[r²SCAN] Zr4Cu4AlGa3 (P-43m): density of states within about 0.4 eV of the Fermi energy = 0.205 states/eV per atom, isotropic shear modulus μ (Hill approximation) = 64.91 GPa, polycrystalline Young's modulus (Hill) = 165.2 GPa, C11 = 210.1 GPa, C12 = 76.10 GPa, C44 = 63.57 GPa
[HSE] CsK₂At₃ (P-3m1), (10-10) face, 4.5 Å thick film: calculated VBM–CBM gap = 3.31 eV
[r²SCAN] Sr₂LaInTe₄ (P2/m), iodine substituting for tellurium (next to 2 In, 1 La and 3 Sr), substituted fraction x = 1/16 (remark: doubtful): total magnetic moment per cell = 0.155 Bohr magnetons, maximum local spin moment = 0.025 Bohr magnetons
[optB88-vdW] Li₃TaO₄ (C2/m), neutral missing tantalum atom, 48-atom host supercell: total magnetic moment per cell = 4.989 Bohr magnetons, maximum local spin moment = 0.829 Bohr magnetons
[PBEsol+DMFT] Hf₄CoAg (P4/mmm), gold substituting for silver, substituted fraction x = 1/4: largest persistent d-electron local moment in the paramagnet = 0.530 Bohr magnetons, largest unscreened (instantaneous) d-shell local moment = 1.509 Bohr magnetons
[LDA] LaPd₃In₂ (P6₃/mmc), cadmium substituting for indium, dopant: Cd, 25%: density of states within about 0.4 eV of the Fermi energy = 0.528 states/eV per atom
[r²SCAN] HfTi₃C₂ (P-3m1), neutral missing carbon atom (next to 6 Ti), 36-atom host supercell: density of states within about 0.4 eV of the Fermi energy = 0.782 states/eV per atom
[GGA-PBEsol] SrWO₄ (C2/c), tantalum substituting for strontium, substituted fraction x = 1/4: total magnetic moment per cell = 0.999 Bohr magnetons, maximum local spin moment = 0.270 Bohr magnetons
[HSE] PtAg3 (R-3m), (11-20) surface, 8.4 Å film (remark: doubtful: it includes the strain energy of another functional's geometry): specific surface energy = 1.14 J/m²
[r²SCAN] Cd₄ZnS₄Te (I-4m2): electron effective mass m* = 0.14 m_e
[GGA-PBEsol] GdVO3 (Pnma), (001) surface, 7.9 Å film (remark: not the ground state): specific surface energy = 1.44 J/m²
[GGA-PBEsol] Ba₂YS₃, (10-10)-cut slab, around 14 Å in thickness, indices relative to the ordered structure's axes: work function Φ = 2.45 eV